Computed values

When a Zn atom (bonded to 4 O; 3.78 Å from the defect) at an O vacancy holding two H (charge 0; as two H on metals; the missing O was bonded to 2 In and 1 Zn; nearest metals In at 2.1 Å, In at 2.1 Å, Zn at 2.2 Å, In at 3.2 Å and Zn at 3.2 Å) in a-InGaZnO (In:Ga:Zn = 5:1:3) is calculated with LAK on r2SCAN geometries (remark: such values missed their lab check; a learned potential made the glass; the sign means little, as η is near 1), the zinc-67 quadrupolar coupling C_Q is 14.6 MHz.
We ran HSE06 on r2SCAN geometries on a Zn atom (bonded to 5 O; 3.25 Å from the defect) at interstitial H (charge -1; as H on metal; nearest metals Ga at 1.6 Å, In at 2.1 Å, In at 2.7 Å, Zn at 3.3 Å and In at 3.4 Å) in InGaZnO₄ with an amorphous structure (remark: such values missed their lab check; a learned potential made the glass; usually not the lowest form at this charge) and found that its zinc-67 quadrupolar coupling C_Q is 13.3 MHz.
When a Zn atom (bonded to 4 O; 3.56 Å from the defect) at an O vacancy (charge +2; the missing O was bonded to 4 Zn; nearest metals Zn at 1.9 Å, Zn at 2.3 Å, Zn at 2.3 Å, Zn at 2.6 Å and Zn at 3.1 Å) in amorphous In-Zn-O with In:Zn = 1:5 is calculated with r2SCAN (remark: such values missed their lab check; a learned potential made the glass), the zinc-67 quadrupolar coupling C_Q is -16.7 MHz and the EFG asymmetry parameter η is 0.88.
We ran LAK on r2SCAN geometries on a Zn atom (bonded to 5 O; 3.45 Å from the defect) at an O vacancy (charge +2; the missing O was bonded to 2 In and 2 Zn; nearest metals Zn at 2.0 Å, Zn at 2.4 Å, In at 2.4 Å, In at 2.7 Å and Zn at 3.0 Å) in a-InGaZnO (In:Ga:Zn = 5:1:6) (remark: such values missed their lab check; a learned potential made the glass) and found that its zinc-67 quadrupolar coupling C_Q is -18.8 MHz.
When a Zn atom (bonded to 4 O; 3.42 Å from the defect) at an O vacancy (charge 0; the missing O was bonded to 2 Ga and 1 Zn; nearest metals Ga at 1.4 Å, Ga at 1.4 Å, Zn at 2.1 Å, In at 3.1 Å and Zn at 3.2 Å) in a-InGaZnO (In:Ga:Zn = 1:1:2) is calculated with HSE06 on r2SCAN geometries (remark: such values missed their lab check; a learned potential made the glass), the zinc-67 quadrupolar coupling C_Q is -19.1 MHz.
When a Zn atom (bonded to 4 O; 2.76 Å from the defect) at interstitial H (charge -1; as H on metal; nearest metals In at 2.0 Å, In at 2.0 Å, Zn at 2.8 Å, In at 2.9 Å and In at 3.8 Å) in amorphous In-Zn oxide (In:Zn = 1:1) is calculated with HSE06 on r2SCAN geometries (remark: such values missed their lab check; a learned potential made the glass; usually not the lowest form at this charge), the zinc-67 quadrupolar coupling C_Q is -21.2 MHz.
When a Zn atom (bonded to 4 O; 2.86 Å from the defect) at interstitial H (charge +1; as a hydroxyl; nearest metals Zn at 2.5 Å, Zn at 2.5 Å, Zn at 2.5 Å, Zn at 2.9 Å and Ga at 2.9 Å) in amorphous Ga-Zn-O with Ga:Zn = 1:2 is calculated with HSE06 on r2SCAN geometries (remark: such values missed their lab check; a learned potential made the glass), the zinc-67 quadrupolar coupling C_Q is 12.6 MHz.
We ran HSE06 on r2SCAN geometries on a Zn atom (bonded to 5 O; 3.89 Å from the defect) at interstitial H (charge -1; as H on metal; nearest metals Zn at 1.7 Å, Zn at 1.7 Å, Zn at 2.9 Å, Ga at 3.0 Å and Zn at 3.3 Å) in a-InGaZnO (In:Ga:Zn = 1:3:6) (remark: such values missed their lab check; a learned potential made the glass; usually not the lowest form at this charge; includes a lasting rearrangement of the glass) and found that its zinc-67 quadrupolar coupling C_Q is 8.2 MHz.
We ran r2SCAN on a Zn atom (bonded to 4 O; 3.71 Å from the defect) at interstitial H (charge -1; as a hydroxyl; nearest metals Ga at 2.4 Å, Zn at 2.4 Å, Zn at 2.6 Å, Zn at 2.7 Å and Zn at 2.9 Å) in a-InGaZnO (In:Ga:Zn = 2:1:2) (remark: such values missed their lab check; a learned potential made the glass; metals trap two of the electrons, and in HSE06 such forms are almost never as stable as charge +1; includes a lasting rearrangement of the glass) and found that its zinc-67 quadrupolar coupling C_Q is -9.6 MHz and its EFG asymmetry parameter η is 0.89.
We ran r2SCAN with semicore states on a Zn atom (bonded to 4 O at 1.89 to 2.17 Å) in a-InGaZnO (In:Ga:Zn = 3:1:1) (pristine structure from quench run 3) (remark: such values missed their lab check; a learned potential made the glass) and found that its zinc-67 quadrupolar coupling C_Q is 33.1 MHz.
When a Zn atom (bonded to 4 O; 3.64 Å from the defect) at an O vacancy holding one H (charge +1; as H on metal; the missing O was bonded to 1 In and 3 Zn; nearest metals Zn at 1.9 Å, Zn at 2.0 Å, In at 2.3 Å, Zn at 2.4 Å and Zn at 3.1 Å) in amorphous In-Zn oxide (In:Zn = 1:3) is calculated with r2SCAN (remark: such values missed their lab check; a learned potential made the glass), the zinc-67 quadrupolar coupling C_Q is 18.2 MHz and the EFG asymmetry parameter η is 0.87.
We ran LAK on r2SCAN geometries on a Zn atom (bonded to 4 O; 3.63 Å from the defect) at an O vacancy (charge +2; the missing O was bonded to 4 In and 1 Zn; nearest metals Zn at 2.2 Å, In at 2.5 Å, In at 2.6 Å, In at 2.7 Å and In at 2.8 Å) in amorphous In-Zn-O with In:Zn = 5:1 (remark: such values missed their lab check; a learned potential made the glass) and found that its zinc-67 quadrupolar coupling C_Q is -18.5 MHz.
When a Zn atom (bonded to 3 O and 1 H; to 4 O without the defect; 1.96 Å from the defect) at an O vacancy holding one H (charge +1; as H on metal; the missing O was bonded to 1 In, 1 Ga and 2 Zn; nearest metals Ga at 1.7 Å, Zn at 2.1 Å, In at 2.5 Å, Zn at 2.8 Å and Zn at 3.5 Å) in a-InGaZnO (In:Ga:Zn = 4:2:3) is calculated with LAK on r2SCAN geometries (remark: such values missed their lab check; a learned potential made the glass), the zinc-67 quadrupolar coupling C_Q is -41.3 MHz.
When a Zn atom (bonded to 5 O; to 4 O without the defect; 3.55 Å from the defect) at an O vacancy holding one H (charge -1; as H on metal; the missing O was bonded to 2 In and 2 Zn; nearest metals Zn at 1.5 Å, In at 2.1 Å, In at 2.2 Å, Zn at 2.4 Å and In at 3.4 Å) in a-InGaZnO (In:Ga:Zn = 2:1:1) is calculated with LAK on r2SCAN geometries (remark: such values missed their lab check; a learned potential made the glass; it may ionize in a larger cell; metals trap two of the electrons, and in HSE06 such forms are almost never as stable as charge +1), the zinc-67 quadrupolar coupling C_Q is 15.6 MHz.
When a Zn atom (bonded to 4 O at 1.94 to 2.06 Å) in a-InGaZnO (In:Ga:Zn = 1:1:4) (pristine structure from quench run 3) is calculated with HSE06 on r2SCAN geometries (remark: such values missed their lab check; a learned potential made the glass), the zinc-67 quadrupolar coupling C_Q is 12.7 MHz.
When a Zn atom (bonded to 4 O at 1.90 to 2.08 Å) in amorphous Ga-Zn-O with Ga:Zn = 1:5 (pristine structure from quench run 2) is calculated with r2SCAN with semicore states (remark: such values missed their lab check; a learned potential made the glass), the zinc-67 quadrupolar coupling C_Q is 27.5 MHz.
When a Zn atom (bonded to 4 O; 3.98 Å from the defect) at an O vacancy (charge +2; the missing O was bonded to 1 In, 1 Ga and 2 Zn; nearest metals Zn at 2.0 Å, Zn at 2.3 Å, In at 2.6 Å, Ga at 2.6 Å and In at 3.3 Å) in a-InGaZnO (In:Ga:Zn = 3:1:2) is calculated with LAK on r2SCAN geometries (remark: such values missed their lab check; a learned potential made the glass), the zinc-67 quadrupolar coupling C_Q is 19.7 MHz.
We ran r2SCAN with semicore states on a Zn atom (bonded to 5 O at 1.94 to 2.11 Å) in amorphous In-Zn-O with In:Zn = 1:2 (pristine structure from quench run 1) (remark: such values missed their lab check; a learned potential made the glass) and found that its zinc-67 quadrupolar coupling C_Q is 11.8 MHz.